Calculated properties

Calculations on a K₂SnTe₃(001) slab in Cmce, orthorhombic (thickness t = 8.8 Å) with AM05 (remark: doubtful: it includes the strain energy of another functional's geometry) yield a surface energy σ of 0.2 J/m^2.

Calculations on AlGa₃In₂N₆ in C2/m, monoclinic with DFT-PBE yield an average distance between In and its 6 nearest neighbours of 2.283 angstrom and an average distance between Al and its 6 nearest neighbours of 2.128 angstrom.

With PBE+D3(BJ), we obtain for a sheet of Ti3SnS8 in P-3m1 (1 layer) a cleavage energy Ecl of 0.4 J/m^2.

Calculations on As₈NiPt₃ in R-3, rhombohedral with PET-OMat-S (machine-learned potential) yield an E_f of -0.4 eV per atom.

Calculations on a (110) slab of SrCO₃ (strontium carbonate) in Pnma, orthorhombic (thickness t = 11.2 Å) with PBE0@PBE yield an E_vac − E_VBM of 7.4 eV.

With RPBE, we obtain for CoGe₂Mn in P6/mmm, hexagonal a magnetic moment of 0.5 μ_B/atom.

Calculations on a La₃O₆Y(11-20) slab in P3m1, trigonal (thickness t = 5.8 Å) with DFT-PBEsol yield an electron affinity of 1.3 eV.

With DFT-r2SCAN, we obtain for substitutional Se on the N site (Se_N) (site 1 of 6) in AlIn₅N₆ in P3m1, trigonal (1-in-18 replacement) a calculated largest energy gap near the Fermi level of 0.232 eV and a calculated energy of the lowest unoccupied state relative to the highest occupied state of 0.000 eV.